Calculated properties

According to r²SCAN, ZrSiSe (space group P4/nmm, tetragonal) has a shear modulus G of 58 GPa and an E of 141 GPa. According to r²SCAN, NbFeSn (space group F-43m, cubic) has a shear modulus G of 74 GPa and an E of 186 GPa.